First-principles data

Task: estimate the r²SCAN result for the Zn_{Pd} defect (next to 12 Cu) in Pd3Cu7 (space group P-1, #2) (1 out of 9).
Answer: density of states within about 0.4 eV of the Fermi level 0.308 states/eV per atom

Task: estimate the DFT-LDA result for a neutral In-on-Pt antisite (next to 6 Ce and 3 In) in CePtIn (space group P-62m) (27-atom cell) (remark: doubtful: the average over energy may be far from the value at the Fermi level itself, and can even change the other way).
Answer: density of states within about 0.4 eV of the Fermi level 3.671 states/eV per atom and spin polarisation near the Fermi level 13.83 %

Task: estimate the vdW-DF-cx result for the P_{S} defect (site 3 of 3) in Ag3TeS3 (space group P21/m, #11) (1 out of 12).
Answer: density of states within about 0.4 eV of the Fermi level 0.206 states/eV per atom

Q: What does r²SCAN give for Au2In2SnSb (space group P-4m2)?
A: The density of states within about 0.4 eV of the Fermi level is 0.381 states/eV per atom.

Task: estimate the r²SCAN result for V substituting for Ni in LaNiO3 (space group R-3c) (25% V) (remark: doubtful: the average over energy may be far from the value at the Fermi level itself, and can even change the other way).
Answer: density of states within about 0.4 eV of the Fermi level 0.230 states/eV per atom and spin polarisation near the Fermi level 53.93 %

Q: What does vdW-DF3-opt1 give for ScZr2Zn3 (space group P4/mmm, #123)?
A: The density of states within about 0.4 eV of the Fermi level is 0.778 states/eV per atom.

Task: estimate the GGA-PBEsol result for Cr2Pd4AgAu (space group I4/mmm).
Answer: density of states within about 0.4 eV of the Fermi level 0.875 states/eV per atom, spin polarisation near the Fermi level 74.16 %, shear modulus (Hill average) 74.94 GPa, Young's modulus (Hill average) 196.4 GPa, highest zone-centre vibration of the computed cell 241.3 cm⁻¹ and largest spin moment on one atom 3.209 μB

Task: estimate the r²SCAN result for the V_{Si}⁰ defect (next to 2 Pd, 6 Sc and 1 Si) in Sc5Pd4Si6 (space group C2/m, #12) (30-atom supercell).
Answer: density of states within about 0.4 eV of the Fermi level 0.429 states/eV per atom

Task: estimate the DFT-LDA result for CoPt3 (space group Pm-3m, #221).
Answer: density of states within about 0.4 eV of the Fermi level 1.389 states/eV per atom, spin polarisation near the Fermi level -41.62 % and largest spin moment on one atom 1.746 μB
Experiment gives it an ordered moment of 1.64 μB (L1_2 ordered, for Co, bulk, chemically ordered, polarized neutron scattering).

Q: What does GGA-PBEsol give for the Mn_{Cu} defect (8-fold site) in CuFeSb (space group R3m, #160) (1 out of 8)?
A: The density of states within about 0.4 eV of the Fermi level is 0.641 states/eV per atom, the spin polarisation near the Fermi level is -17.50 %, the net spin moment of the cell is 19.81 μB and the largest spin moment on one atom is 3.044 μB.

Q: What does HSEsol give for the V_{Zr}⁰ defect (site 2 of 3) in Sc3Zr5N8 (space group R-3m, #166) (32-atom supercell)?
A: The density of states within about 0.4 eV of the Fermi level is 0.180 states/eV per atom.

Task: estimate the SCAN+rVV10 result for YScCu (space group P4/nmm, #129).
Answer: density of states within about 0.4 eV of the Fermi level 1.090 states/eV per atom

Task: estimate the GGA-PBEsol result for Al5S6 (space group C2/m, #12).
Answer: density of states within about 0.4 eV of the Fermi level 0.244 states/eV per atom

Q: What does GAM give for WPt12 (space group Im-3, #204)?
A: The density of states within about 0.4 eV of the Fermi level is 1.122 states/eV per atom.

Q: What does r²SCAN give for Sr2Au6Zn3 (space group R-3c, #167)?
A: The density of states within about 0.4 eV of the Fermi level is 0.344 states/eV per atom.

Q: What does r²SCAN give for the V_{Pt}⁰ defect in FePt (space group Pmma, #51) (32-atom supercell)?
A: The density of states within about 0.4 eV of the Fermi level is 0.728 states/eV per atom, the net spin moment of the cell is 0.020 μB and the largest spin moment on one atom is 3.293 μB.

Q: What does r²SCAN give for the In_{Ge} defect (site 2 of 2) in Ge2Si5C5Sn2 (space group R3m, #160) (1 out of 6)?
A: The density of states within about 0.4 eV of the Fermi level is 0.152 states/eV per atom.

Q: What does r2SCAN+rVV10 give for SrLa2Sn2 (space group P4/mbm, #127)?
A: The density of states within about 0.4 eV of the Fermi level is 0.649 states/eV per atom.

Task: estimate the GGA-PBEsol result for Nb8B3C (space group C2/m).
Answer: density of states within about 0.4 eV of the Fermi level 0.700 states/eV per atom and energy of mixing from Nb2C and Nb2B in the Pnnm structure -3.520 meV/atom

Q: What does GGA-PBEsol give for the Zr_{Ti}⁰ defect in ordered Zr0.75Ti0.25N (space group P-1, #2) (32-atom supercell) (remark: doubtful: it relaxed to a cell whose proportions differ from the given one's by over 8%)?
A: The density of states within about 0.4 eV of the Fermi level is 0.358 states/eV per atom.

Task: estimate the rVV10 result for the Se_{S} defect (site 5 of 8) in TaNb2WS8 (space group R3m, #160) (1 out of 24).
Answer: density of states within about 0.4 eV of the Fermi level 0.539 states/eV per atom

Q: What does HSE give for Au substituting for Ta (site 1 of 2) in 6R-TaS2 (space group R3m) (1 in 8)?
A: The density of states within about 0.4 eV of the Fermi level is 0.398 states/eV per atom.

Task: estimate the r2SCAN+rVV10 result for the Pb_{Sn} defect in α-SnO (1 out of 16).
Answer: density of states within about 0.4 eV of the Fermi level 0.036 states/eV per atom

Task: estimate the r²SCAN result for As substituting for S (next to 1 Hf and 2 Ta) in HfTa2Pt2S10 (space group P-1) (1 in 20).
Answer: density of states within about 0.4 eV of the Fermi level 0.280 states/eV per atom